Simulation summary

DFT (r2SCAN) run on monoclinic HfO2 [P21/c], N on O's site next to interstitial Li (remark: some electrons of N_O–Li_i(-2) may be the host's own) finished: metastable transition level above valence band (-1/-2) = 4.80 eV